First-principles data

Formula, Space group, Method, Result
Tl₆PoO₁₂, "R3̄, #148", r2SCAN, density of states at the Fermi level with spin-orbit coupling 0.03 per eV per atom
Mo₄Zn₅ intermetallic, "I4/mmm, #139", r2SCAN, partial DOS of Mo 4d states at EF per eV and Mo atom 0.46; partial DOS of Zn 3d states at EF per eV and Zn atom 0.009
C₁₆H₁₄FeN₆S₄, "P1̄, #2", r²SCAN+rVV10, elastic constant C44 10.4 GPa; elastic constant C55 7.8 GPa; elastic constant C66 12.0 GPa; elastic constant C14 -0.3 GPa; elastic constant C15 -0.4 GPa; elastic constant C16 -3.8 GPa
Ca2NiIr3Sb4, P-4m2, r2SCAN, L* value 74; a* 0.00; CIE b* 10; chroma in the CIE L*a*b* colour space 10